DFT results

## CoNiGeSi (Pm), +1% uniaxial strain along [001]
DFT (PBEsol) results
lattice constant a: 5.255 Å
lattice constant b: 3.175 Å
lattice constant c: 5.894 Å
density: 7.373 g/cm³
mean distance to the nearest neighbour: 2.285 Å
shortest distance from Ge to its first shell of neighbours: 2.291 Å